Within harmonic transition-state theory on r2SCAN+rVV10//rev-vdW-DF2, the reaction Rh(acac)3* → Rh(CH3C(O)CHC(CH2)O)(acac)2* + H* on Rh(111) precovered with 7.6 H per nm² (1.57 nm² cell, acac: acetylacetonate) (remark: the same calculation in rev-vdW-DF2 missed its lab check on clean surfaces' barriers; the slab's lower magnetic state isn't used; may be too fast, as any rise to the separated fragments isn't counted) is found to have a log10 k_f(200 °C) in s⁻¹ of 8.2, a log10 k_f(300 °C) in s⁻¹ of 9.0 and a log10 k_f(400 °C) in s⁻¹ of 9.6.
the reaction MoCl5* → MoCl4* + Cl* on Mo(110) precovered with 8.0 Cl per nm² (1.12 nm² cell) was studied in harmonic transition-state theory on rev-vdW-DF2 (remark: this method missed its lab check on clean surfaces' barriers; the layer rearranges into a higher form than its reference, and a lower one may exist; an adsorbed state may be short-lived; the barrier may be too high, as the path starts above the reactants' lowest state; the barrier may be too low, as DFT didn't follow the whole path), where its log10 k_f(200 °C) in s⁻¹ equals 6.6, its log10 k_f(300 °C) in s⁻¹ equals 7.6, its log10 k_f(400 °C) in s⁻¹ equals 8.3 and its base-10 logarithm of the per-site reverse rate constant in s⁻¹ at 300 °C and unit coverages equals 5.5.